* ScSeS (space group C2/m, No. 12), (001) face, 15.1 Å slab: HSE06 mean nearest-neighbor separation 2.460 Å, slab thickness between the outermost nuclei 13.18 Å, shortest interatomic distance d_min 2.355 Å
* ZnAl (space group P4/nmm), (100) surface, 7.0 Å film: r²SCAN mean nearest-neighbor separation 2.653 Å, slab thickness between the outermost nuclei 5.433 Å, shortest interatomic distance d_min 2.620 Å
* MgNb2Rh3 (space group P4/mmm), (110) surface, 8.3 Å film: r²SCAN mean nearest-neighbor separation 2.640 Å, slab thickness between the outermost nuclei 6.875 Å, shortest interatomic distance d_min 2.571 Å
* V4Rh4Co (space group I4/mmm), (001) surface, 7.3 Å film: r²SCAN mean nearest-neighbor separation 2.452 Å, slab thickness between the outermost nuclei 5.465 Å, shortest interatomic distance d_min 2.326 Å